First-principles data

Formula & Space group & Case & Method & Remark & Result \\
\hline
Ca₄P₂O & I4/mmm & - & r2SCAN+rVV10 & - & volume 21.4 A^3/atom \\
CuInGeSe₄ & I-4 & (001)-plane biaxial strain: +2% & PBE+D3(BJ) & - & volume 25.5 A^3/atom \\
Y₆ScInN₈ & C2/m & (001)-plane biaxial strain: +2% & PET-OMat-S (machine-learned potential) & - & volume 14.5 A^3/atom \\
VReSe₄ & P-6m2 & under an applied pressure of 4.5 GPa & LDA & - & density of states N(E) averaged over approximately E_F ± 0.2 eV 0.831 states/eV per atom; largest atomic spin magnetic moment 0.000 Bohr magnetons \\
TaVO₅ & P2/m & under an applied pressure of 15 GPa & LDA & - & m_e* 0.83 m_e \\
InCuSe & Pma2 & - & LDA & doubtful: it includes the strain energy of another functional's geometry & ΔE_f 0.04 eV per atom \\
Sn₂ZnO₃ & Immm & - & PBEsol & doubtful: it includes the strain energy of another functional's geometry & ΔE_f -1.19 eV per atom \\
ZrRuN2 & P4/mmm & - & PBEsol & - & elastic modulus C12 310.4 GPa; elastic modulus C13 139.2 GPa; elastic modulus C33 596.6 GPa; elastic modulus C44 36.56 GPa; largest atomic spin magnetic moment 0.347 Bohr magnetons; polycrystalline Poisson's ratio ν (Hill average) 0.368 \\
Y₂CoAg & P4/mmm & - & optB88-vdW & - & ΔE_f -0.31 eV per atom \\
GaP & R-3m & - & PBE & - & energy relative to zinc blende 129.2 meV atom⁻¹ \\
Ni₃Pd & P-6m2 & - & PBEsol & - & density of states N(E) averaged over approximately E_F ± 0.2 eV 2.101 states/eV per atom; average Fermi velocity 1.895 10⁵ m/s; spin polarization near E_F -82.01 %; largest atomic spin magnetic moment 0.808 Bohr magnetons \\
CuGa₂Al₃O₈ & P1 & - & r²SCAN & doubtful: it includes the strain energy of another functional's geometry & ΔE_f -2.44 eV per atom \\
MoReS2Se2 & Cm & - & PBE & - & density of states N(E) averaged over approximately E_F ± 0.2 eV 0.420 states/eV per atom \\
h-TiAl₂ & - & shear strain of +5.4% between the [010] and [100] directions & PBE & - & density of states N(E) averaged over approximately E_F ± 0.2 eV 0.441 states/eV per atom; energy relative to the unstrained structure 11.78 meV atom⁻¹; τ_shear 4.387 GPa \\
Cs4MnSn2O7 & P-1 & - & PBE+U & - & volume 26.2 A^3/atom \\
In₃AsSb₂ & I-4m2 & - & r²SCAN & - & lowest zone-center optical phonon frequency (negative if imaginary) 40.76 cm-1 \\
IrWO₅ & Amm2 & - & r²SCAN & - & unit cell dimension a 3.780 angstrom; lattice parameter b 3.930 angstrom; lattice constant c 12.39 angstrom; ρ 8.225 g cm⁻³; mean distance to the closest neighbouring atom 1.894 angstrom; distance from oxygen to the closest atom in its first coordination shell 1.787 angstrom \\
In₃GaAl₂N₆ & P3m1 & (11-20)-plane biaxial strain: +1.2% & HSE06@PBE & - & calculated smallest valence-to-conduction band gap at the same k-point 1.486 eV \\
AuCu3-type YSn₃ & - & - & PBEsol & - & compression modulus 66 GPa \\
W₃MoSi₈ & P2/m & - & PBE & - & ΔE_f -0.37 eV per atom \\
MnFe₆Pt & Cmmm & under an applied pressure of 4.5 GPa & PBE & - & density of states N(E) averaged over approximately E_F ± 0.2 eV 1.034 states/eV per atom; spin polarization near E_F 16.97 %; largest atomic spin magnetic moment 2.447 Bohr magnetons \\
In₂S₂Te & I4/mmm & - & r²SCAN & - & density of states N(E) averaged over approximately E_F ± 0.2 eV 0.769 states/eV per atom \\
rock-salt TiN & Fm-3m & under an applied pressure of 9 GPa & PBE & - & D(E_F) 0.413 states/eV per atom; average Fermi velocity 7.248 10⁵ m/s \\
CuZr & Cm & -1.2% biaxial strain in the (100) plane & PBEsol & - & volume 16.8 A^3/atom \\